Calculated properties

With PBEsol, we obtain for RuCoZnSi (F-43m) a density of 8.952 g/cm³, a mean distance to the nearest neighbour of 2.481 Å, a lattice constant a of 5.729 Å and a mean distance from Si to its 8 nearest neighbours of 2.481 Å.
With AM05, we obtain for V2TaTiC4 (P2/c) (superlattice period 2 + 2) (remark: doubtful: the average over energy may be far from the value at the Fermi level itself, and can even change the other way) a density of states within about 0.4 eV of the Fermi level of 0.426 states/eV per atom.
Calculations on TaSiC2 (I-42d) with r2SCAN+SOC yield a density of states within about 0.4 eV of the Fermi level of 0.436 states/eV per atom.
Calculations on ordered MnAlSi0.5Ge0.5 (P4mm) (superlattice period 1 + 1) with SevenNet-0 (machine-learned potential) yield a formation energy of -0.29 eV/atom.
With PBEsol, we obtain for InGaAl2O6 (Cm) (1 + 1 superlattice) a mean electron effective mass of 0.30 m_e.
With PET-OMAD-S (machine-learned potential), we obtain for IrPd (Pmmm) (superlattice period 3 + 3) a shear modulus (Hill average) of 123.7 GPa, a Young's modulus (Hill average) of 320.8 GPa, a Poisson's ratio (Hill average) of 0.297, a longitudinal speed of sound in a polycrystal of 4.959 km/s, a transverse speed of sound in a polycrystal of 2.665 km/s and an elastic Debye temperature of 365.5 K.
With PBE+D3(BJ), we obtain for a 2D slab of WSSe (parallel-stacked bilayer, Se on top of S) a binding energy of the two layers of 0.370 J/m².
Calculations on TaC (P6_3mc) with SCAN yield a density of states within about 0.4 eV of the Fermi level of 0.324 states/eV per atom.
With LDA, we obtain for a sheet of MnBi2Te4 a net magnetic moment of 0.71 μB/atom.
With MACE-MPA-0 (machine-learned potential), we obtain for Mg2AuAgZnCd (P3m1) (2 + 2 superlattice) a volume of 18.8 Å³/atom.
With MACE-MPA-0 (machine-learned potential), we obtain for Hf4CN (P-42_1m) (superlattice period 2 + 2) a formation energy of -0.98 eV/atom.
With PBE+D3(BJ), we obtain for a 2D slab of BiSbSTe2 (remark: doubtful) an electron affinity of 4.27 eV.
Calculations on BeBrCl (Pbam) (superlattice period 1 + 1) with PBE+D3(BJ) yield a density of 2.805 g/cm³, a mean distance to the nearest neighbour of 2.081 Å, a lattice constant a of 5.397 Å, a lattice constant b of 10.22 Å, a lattice constant c of 5.337 Å and a mean distance from Br to its 2 nearest neighbours of 2.188 Å.
Calculations on ZnAlPS (R3m) with LDA yield a mean electron effective mass of 0.19 m_e.
With PBEsol, we obtain for CrFeTe2 (Pmmn) (2 + 2 superlattice) a formation energy of 0.08 eV/atom.
With GW (G0W0@PBE), we obtain for AlGaN2 (P3m1) (1 + 1 superlattice) a calculated band gap of 3.87 eV.